First-principles data

Within PET-OMat-S (machine-learned potential), a neutral Zn vacancy (site 1 of 2) in MgZnTe2 (R3m) (32-atom cell, from the pure elements) is found to have a formation energy E_f of 2.3 eV.

The (11-20) surface of MgCdS2 (P3m1) (8.1 Å film) was studied in r2SCAN+rVV10, where its EA equals 3.6 eV.

Within PBEsol, the (100) surface of Li2VAlO4 (Pmmn) (8.1 Å film) is found to have a surface energy of 0.7 J m⁻².

Within LAK, hexagonal Mg3La3Tl2Ga (P-6, hexagonal) is found to have a D(E) averaged from about 0.4 eV below to about 0.4 eV above EF of 0.355 states/eV per atom.